First-principles data

At the r2SCAN+rVV10 level, an inhibitor layer of benzenethiol (bound by PhSH → C6H5S* + ½ H2) on clean Cu(111) (A = 1.48 nm² per cell) (remark: this method missed its lab check on layers' densities and losses; the full layer is bonded otherwise than a lone molecule) shows a mean reaction energy of the molecules added between 4.7 and 5.4 per nm² of -1.09 eV and a mean reaction energy of the molecules added between 5.4 and 6.1 per nm² of 2.75 eV.
According to optB88-vdW//r2SCAN+rVV10, an inhibitor layer of (3-aminopropyl)triethoxysilane (bound by APTES + OH* → SiC9H22NO3* + H2O) on amorphous Al2O3 with 7.2 OH per nm² (1.11 nm² cell) (remark: r2SCAN+rVV10 missed its lab check on layers' densities and losses; another form of the layer is likelier; one patch of a glass that a learned potential made; some protons have moved; the slab has a lower form) has a mean reaction energy of the molecules added between 0 and 0.9 per nm² of -1.05 eV and a mean reaction energy of the molecules added between 0.9 and 1.8 per nm² of -0.72 eV.
According to r2SCAN+rVV10 on rev-vdW-DF2 geometries, an ordered monolayer of the alcohol C18H38O (R-OH → RO* + H*, R = octadecyl, H* on a surface anion) on pristine m-HfO2(001) (remark: not checked against measurements; a small difference, which magnifies errors) has a grafting energy per additional molecule between grafting densities of 2.53 and 3.79 nm⁻² (negative = favourable) of -3.8 eV.
According to optB88-vdW//r2SCAN+rVV10, an inhibitor layer of hexanethiol (bound by HexSH + OH* → C6H13S* + H2O) on amorphous SiO2 surface with an OH density of 4.1 nm⁻² (A = 1.45 nm² per cell) (remark: r2SCAN+rVV10 missed its lab check on layers' densities and losses; one patch of a glass that a learned potential made; the slab has a lower form; this layer may not form) has a mean reaction energy of the molecules added between 0 and 0.7 per nm² of -0.29 eV, a mean reaction energy of the molecules added between 0.7 and 1.4 per nm² of 0.08 eV, a mean reaction energy of the molecules added between 1.4 and 2.1 per nm² of -0.03 eV and a mean reaction energy of the molecules added between 2.1 and 2.8 per nm² of 0.14 eV.
At the optB88-vdW//r2SCAN+rVV10 level, an inhibitor layer of trimethoxy(phenyl)silane (bound by SiPh(OMe)3 → SiC9H13O3* + ½ H2) on bare W(110) (1.48 nm² cell) (remark: r2SCAN+rVV10 missed its lab check on layers' densities and losses) shows a mean reaction energy of the molecules added between 0 and 0.7 per nm² of -3.15 eV.